First-principles data

AlH3(N(CH3)3) adsorbed on Ru(0001) precovered with 3.1 Me-amd per nm², 1.59 nm² cell, Me-amd: N,N'-dimethylacetamidinate / r2SCAN+rVV10//rev-vdW-DF2 (remark: the same calculation in rev-vdW-DF2 missed its lab check on clean surfaces; it may split as it lands; the clean surface's cell may differ in width) / weakening of adsorption relative to the clean surface (positive if weaker): 1.88 eV
Cu(Me-amd) adsorbed on Al-terminated θ-CuAl2(001) precovered with 6.2 C2H5 per nm², 1.46 nm² cell, Me-amd: N,N'-dimethylacetamidinate / optB88-vdW//rev-vdW-DF2 (remark: the same calculation in rev-vdW-DF2 missed its lab check on clean surfaces; the surface itself rearranges; the layer rearranges into a higher form than its reference, and a lower one may exist; an adsorbed state may be short-lived; the layer has a lower arrangement that the search missed) / weakening of adsorption relative to the clean surface (positive if weaker): 1.79 eV
W(CH3)6 adsorbate on a tetragonal WSi2(112) slab with Si termination and a pre-existing W adlayer of 18.5 atoms nm⁻², 1.24 nm² cell / RPBE//rev-vdW-DF2 (remark: the same calculation in rev-vdW-DF2 missed its lab check on clean surfaces; an adsorbed state may be short-lived; it may split as it lands; the layer is metastable; it binds differently on the clean surface) / weakening of adsorption relative to the clean surface (positive if weaker): -2.53 eV
IrCp(CO)2 adsorbed on Ir(211) precovered with 7.7 CO per nm², 1.82 nm² cell / r2SCAN+rVV10//rev-vdW-DF2 (remark: the same calculation in rev-vdW-DF2 missed its lab check on clean surfaces; an adsorbate's ring lies on the surface, and has nearly left its metal; an adsorbed state may be short-lived; a pose with a barely broken bond is lower; it may split as it lands) / weakening of adsorption relative to the clean surface (positive if weaker): 1.90 eV
SiHCl3 adsorbed on Ni/Si-terminated NiSi(111) precovered with 1.3 iPr-amd per nm², 1.54 nm² cell, iPr-amd: N,N'-diisopropylacetamidinate / RPBE//rev-vdW-DF2 (remark: the same calculation in rev-vdW-DF2 missed its lab check on clean surfaces; the clean surface's cell may differ in width) / weakening of adsorption relative to the clean surface (positive if weaker): 0.26 eV
SiH2I2(ads) on C54-TiSi2(111) (Si-term., 5.9 I/nm² preadsorbed), 1.36 nm² cell / rev-vdW-DF2 (remark: this method missed its lab check on clean surfaces; a pose with a barely broken bond is lower; an adsorbed state may be short-lived; it may split as it lands; the layer has a lower arrangement that the search missed; it binds differently on the clean surface) / weakening of adsorption relative to the clean surface (positive if weaker): 0.01 eV
SiH3SiHSiH3 adsorbed on the Si-terminated TaSi2(10-12) surface precovered with 11.8 Si atoms/nm², 1.53 nm² cell / optB88-vdW//rev-vdW-DF2 (remark: the same calculation in rev-vdW-DF2 missed its lab check on clean surfaces; an adsorbate has partly split; an adsorbed state may be short-lived) / weakening of adsorption relative to the clean surface (positive if weaker): 0.07 eV
MoCl4 adsorbed on Mo(321) precovered with 10.8 O per nm², 1.11 nm² cell / rev-vdW-DF2 (remark: this method missed its lab check on clean surfaces; the layer rearranges into a higher form than its reference, and a lower one may exist; it may split as it lands; an adsorbed state may be short-lived) / weakening of adsorption relative to the clean surface (positive if weaker): 2.40 eV
Rh(CH2CHCH2)3 on O-precovered Rh(111) (5.1 O/nm²), 1.57 nm² cell / RPBE//rev-vdW-DF2 (remark: the same calculation in rev-vdW-DF2 missed its lab check on clean surfaces; an adsorbed state may be short-lived; it may split as it lands; it binds differently on the clean surface) / weakening of adsorption relative to the clean surface (positive if weaker): -0.19 eV
SiH3SiH2 at the Si-terminated (111) surface of CoSi2 precovered by 1.3 iPr-amd per nm², 1.49 nm² cell, iPr-amd: N,N'-diisopropylacetamidinate / r2SCAN+rVV10//rev-vdW-DF2 (remark: the same calculation in rev-vdW-DF2 missed its lab check on clean surfaces; a bond is so stretched that an adsorbate may be little more than its pieces; the clean surface was searched harder than the layer; the clean surface's cell may differ in width) / weakening of adsorption relative to the clean surface (positive if weaker): 0.70 eV
SiH2CH3 adsorbed on Si-terminated tetragonal MoSi2(112) precovered with 3.6 (Cp) per nm², 1.65 nm² cell / RPBE//rev-vdW-DF2 (remark: the same calculation in rev-vdW-DF2 missed its lab check on clean surfaces; the layer rearranges into a higher form than its reference, and a lower one may exist; the search may have missed a lower arrangement of the layer; the clean surface's cell may differ in width) / weakening of adsorption relative to the clean surface (positive if weaker): 1.40 eV
CoCl2 adsorbed on the mixed aluminum/cobalt-terminated (110) face of CoAl already covered with 6.6 CH3 species per square nanometer, 0.91 nm² cell / optB88-vdW//rev-vdW-DF2 (remark: the same calculation in rev-vdW-DF2 missed its lab check on clean surfaces; the layer rearranges into a higher form than its reference, and a lower one may exist; it may split as it lands) / weakening of adsorption relative to the clean surface (positive if weaker): 0.80 eV
SiH3Cl* on Co/Si-terminated CoSi(100) with Si* preadsorbed at 13.7 nm⁻², 1.17 nm² cell / r2SCAN+rVV10//rev-vdW-DF2 (remark: the same calculation in rev-vdW-DF2 missed its lab check on clean surfaces; it may split as it lands; the slab's lower magnetic state isn't used; it binds differently on the clean surface) / weakening of adsorption relative to the clean surface (positive if weaker): 1.43 eV
IrF6 adsorbate on the Si-terminated (011) surface of IrSi (axis setting b < a < c) precovered with 10.2 H atoms per nm², 1.57 nm² cell / RPBE//rev-vdW-DF2 (remark: the same calculation in rev-vdW-DF2 missed its lab check on clean surfaces; it may split as it lands) / weakening of adsorption relative to the clean surface (positive if weaker): 0.59 eV
Al(CH3)3* on Al-terminated Al3Ti(110) precovered by CH3CH(CH3)O* at 3.6 nm⁻², 1.4 nm² cell / RPBE//rev-vdW-DF2 (remark: the same calculation in rev-vdW-DF2 missed its lab check on clean surfaces; an adsorbed state may be short-lived; it binds differently on the clean surface) / weakening of adsorption relative to the clean surface (positive if weaker): 0.37 eV
CH3 on iPr-dad-precovered Al/Ni-terminated NiAl(110) (1.2 iPr-dad/nm²), 1.64 nm² cell, iPr-dad: 1,4-diisopropyl-1,4-diazabutadiene / rev-vdW-DF2 (remark: this method missed its lab check on clean surfaces; the clean surface's cell may differ in width) / weakening of adsorption relative to the clean surface (positive if weaker): -0.01 eV
SiH2Cl2 adsorbed on Si-terminated MnP-type RhSi(011) (axes b < a < c) precovered with 4.4 CH2CHCH2 per nm², 1.58 nm² cell / rev-vdW-DF2 (remark: this method missed its lab check on clean surfaces; an adsorbed state may be short-lived) / weakening of adsorption relative to the clean surface (positive if weaker): 0.10 eV
TaCl5 adsorbed on Al-terminated Al3Ta(110) precovered with 7.2 CH3 per nm², 1.4 nm² cell / RPBE//rev-vdW-DF2 (remark: the same calculation in rev-vdW-DF2 missed its lab check on clean surfaces; an adsorbed state may be short-lived; the layer has a lower arrangement that the search missed; it binds differently on the clean surface) / weakening of adsorption relative to the clean surface (positive if weaker): 1.44 eV
RuCl2(CO)3 adsorbed on Al-terminated RuAl(100) precovered with 14.9 Al per nm², 1.07 nm² cell / rev-vdW-DF2 (remark: this method missed its lab check on clean surfaces; it may split as it lands; an adsorbed state may be short-lived; the layer is metastable) / weakening of adsorption relative to the clean surface (positive if weaker): 0.03 eV